Computed values

formula, symmetry, case, method, remark, result
alpha-KrF2, -, under 6 GPa pressure, SevenNet-0+D3(BJ) (machine-learned potential), without LO-TO splitting, highest optical phonon frequency at Γ 480 1/cm
Cs5AuO2Se, "P4/mmm, tetragonal", -, GGA-PBEsol, without LO-TO splitting, highest optical phonon frequency at Γ 584 1/cm
RhSc3S6, "R-3, rhombohedral", -, vdW-DF2, -, hole effective mass (harmonic mean over directions) 0.481 m_0; polycrystalline shear modulus in the Voigt-Reuss-Hill approximation 40.26 GPa; VRH Young's modulus 99.83 GPa; elastic stiffness coefficient c11 118.9 GPa; elastic stiffness coefficient c12 34.52 GPa; elastic stiffness coefficient c13 42.12 GPa
Ti2PdAu, Fm-3m, -, HSE06 hybrid DFT, -, min. optical phonon freq. at Γ (imag. as negative) -88.50 1/cm
TiTa3C2P2, "P3m1, trigonal", -, optPBE-vdW, -, formation energy per atom -0.89 eV atom⁻¹
Sr2Al3Ge, "R-3m, rhombohedral", -, rSCAN, -, "near-Fermi-level density of states (DOS, window half-width ≈ 0.2 eV) 0.400 states/eV per atom"
BaSn2S3, "I4/mmm, tetragonal", -, GLLB-SC, -, hole effective mass (harmonic mean over directions) 0.167 m_0
K2ZnF4, I4/mmm, -, GGA-PBEsol, -, theoretical band gap 4.25 eV